crystal  system  theory  remark  core-level C 1s binding energy (from the Fermi level, calibrated to one measured line) [eV]
clean Mo(110)  C atom (bonded to 2 H, O and C) of intact adsorbed SiMe3(OEt), coverage 0.89 per nm²  PBEsol ΔSCF on r²SCAN+rVV10 geometries  its lab check passed, but had no case like this  286.48